First-principles data

SrAl2O4 [P21] was studied in DFT (PBEsol), where its hole effective mass (harmonic mean over directions) equals 3.913 m0.
Cs3AsO2S2 [Imm2] was studied in vdW-DF3-opt1 (remark: doubtful), where its hole effective mass (harmonic mean over directions) equals 1.551 m0.
SnS2 [Fd-3m] (+2.4% shear strain between [001] and [110]) was studied in DFT (PBEsol), where its hole effective mass (harmonic mean over directions) equals 0.775 m0, its strain energy equals 1.442 meV/atom and its shear stress equals 0.834 GPa.
Within r2SCAN meta-GGA, Sc2CsRbS4 [P-6m2] is found to have a hole effective mass (harmonic mean over directions) of 0.637 m0.
Within N12, orthorhombic tridymite (silicon dioxide) [C2221] (sheared by +5.4% between the [001] and [100] axes) (remark: doubtful) is found to have a hole effective mass (harmonic mean over directions) of 1.983 m0.
Within SCAN, AlZn3ScO6 [R3m] (at 3 GPa) is found to have a hole effective mass (harmonic mean over directions) of 1.183 m0.
rock-salt SrO [Fm-3m] was studied in rMGGAC, where its hole effective mass (harmonic mean over directions) equals 0.937 m0.
Within BLYP, Ca2HgO3 [Immm] is found to have a hole effective mass (harmonic mean over directions) of 1.127 m0, a modulus of rigidity (Hill average) of 22.91 GPa, an E_Hill of 63.68 GPa, a ν_VRH of 0.390 and a longitudinal wave velocity of the polycrystalline aggregate of 4.572 km/s.
Sr2TaNbO7 [Amm2] was studied in r2SCAN meta-GGA (remark: doubtful), where its hole effective mass (harmonic mean over directions) equals 2.808 m0.
Within r2SCAN meta-GGA, BiCu2TlCl6 [R-3] (remark: doubtful) is found to have a hole effective mass (harmonic mean over directions) of 3.716 m0.
ZnMgC [P-43m] was studied in vdW-DF3-opt1, where its hole effective mass (harmonic mean over directions) equals 0.505 m0 and its ΔE relative to the F-43m configuration equals 77.61 meV/atom.
cubic aluminum nitride [F-43m] (sheared by +1.5% between the [110] and [001] axes) was studied in DFT (PBEsol), where its hole effective mass (harmonic mean over directions) equals 0.653 m0, its strain energy equals 1.329 meV/atom and its shear stress equals 2.705 GPa.
Within DFT (PBEsol), GaSnF5 [C2/c] (remark: doubtful) is found to have a hole effective mass (harmonic mean over directions) of 3.213 m0.
Within BEEF-vdW, HfAg2MgSe4 [I-4] is found to have a hole effective mass (harmonic mean over directions) of 1.222 m0, a modulus of rigidity (Hill average) of 10.22 GPa, an E_Hill of 28.30 GPa, an elastic stiffness c11 of 50.37 GPa and an elastic stiffness c12 of 34.66 GPa.
Within r²SCAN+D3(BJ), fcc argon [Fm-3m] (at 4.5 GPa) (remark: doubtful) is found to have a hole effective mass (harmonic mean over directions) of 1.536 m0.
Li2MgI4 [Cmmm] was studied in AM05 (remark: doubtful), where its hole effective mass (harmonic mean over directions) equals 0.718 m0.